First-principles data

Calculations on hexanethiol adsorbed on bare W(110) (1.13 nm² cell) with optB88-vdW//r2SCAN+rVV10 (remark: not checked against measurements) yield an E$_{ads}$ of the molecule (negative = bound) of -2.01 eV. With DFT-r2SCAN, we obtain for an O atom (bonded to 2 Ga and 1 Zn at 1.84 to 1.95 Å) in amorphous InGaZnO$_4$ generated with a cooling rate of 270 K/ps (sample 3, generated by quenching, no defect introduced) (remark: such values missed their lab check; a learned potential made the glass) a ¹⁷O quadrupolar coupling constant C_Q of 4.11 MHz and a quadrupolar asymmetry parameter η$_Q$ of 0.61. With LAK ΔSCF on r2SCAN geometries, we obtain for an N atom (bonded to 1 N at 1.35 Å and 3 Ti at 1.94 to 2.20 Å; bonded to the added N; in the electrode's outer plane) at interstitial N (1.0 Å outside the electrode's outer plane) in a stack of TiN(001)/amorphous Al$_2$O$_3$/TiN(001) with an excess of 5.2 O atoms nm⁻² (remark: atoms' shifts narrowly missed their lab check; one small model of the interface; the stack has a lower, rebuilt form; includes a wider rearrangement of the stack; atoms move off their sites) a N 1s core-electron binding energy (CEBE) from the Fermi level, with one-line calibration to experiment of 397.87 eV and a ΔE$_B$(N 1s) relative to the electrode-interior average without the defect of 0.63 eV. With optB88-vdW//rev-vdW-DF2, we obtain for the reaction Al(CH3CH(CH2)CH3)3* → Al(CH3CH(CH2)CH3)2* + CH3CH(CH2)CH3* on Al-terminated θ-CuAl2(001) precovered with 1.6 dmap per nm² (1.83 nm² cell, dmap: 1-dimethylamino-2-propoxide) (remark: the same calculation in rev-vdW-DF2 missed its lab check on clean surfaces' barriers; the surface itself rearranges; the layer rearranges into a higher form than its reference, and a lower one may exist) a TS energy vs. gas-phase reactant of -1.03 eV. Calculations on tricarbonyl(trimethylenemethane)ruthenium adsorbed on a full inhibitor layer of pyridine (bound by pyridine → C5H4N* + H*; 3.8 per nm²) on bare TiSi$_2$(001) in the C54 phase (cell footprint 1.57 nm²) with transition-state theory on r2SCAN+rVV10 (remark: not checked against measurements; the slab has a lower form; with estimated vibrations) yield a molecular desorption activation energy from the local Arrhenius slope at 250 °C of 0.58 eV, a log10 of the pre-exponential factor for molecular desorption in s⁻¹ at 250 °C of 17.6, a log10 of the rate constant for non-dissociative desorption in s⁻¹ at 150 °C of 10.7, a log10 of the rate constant for non-dissociative desorption in s⁻¹ at 250 °C of 12.0 and a log10 of the rate constant for non-dissociative desorption in s⁻¹ at 350 °C of 12.9. With r2SCAN+rVV10, we obtain for the reaction O-H* + SiHCl3 → O-SiCl3* + H2 (first ligand exchange) on amorphous SiO$_2$ with a surface OH density of 4.1 nm⁻² (calculated in a cell of 1.45 square nanometers) (remark: one patch of a glass that a learned potential made) a newly formed Si–O bond distance in the final state of 1.62 angstrom and a newly formed H–O bond distance in the final state of 0.97 angstrom. Calculations on a surface Hf atom (bonded to 6 O; 0.9 Å below the adsorbate-free surface's top heavy atom) beside reacted HBr (split into Br (on Hf) and H (on O)) on clean monoclinic HfO$_2$(001) surface (at a coverage of 0.95/nm²) with PBEsol ΔSCF on r2SCAN+rVV10 geometries (remark: its lab check passed, but had no case like this; the surface is metastable, as it has a lower form; other products may be lower; less sure for a transition metal in a compound) yield a Hf 4f7/2 BE shift from the substrate signal of 0.05 eV. With r2SCAN+rVV10, we obtain for a full inhibitor layer of benzenethiol (bound by PhSH → C6H5S* + ½ H2) on bare TiN(100) surface (1.78 nm² periodic slab, molecular surface concentration 2.8 nm⁻²) an average length of the S–Ti bonds anchoring the molecules to the surface of 2.53 angstrom, an average Bader charge on each molecule's largest adsorbed fragment of -0.61 e and a difference in cell dipole moment, inhibited minus uninhibited surface (positive if its positive end points outward) of -1.22 e Å.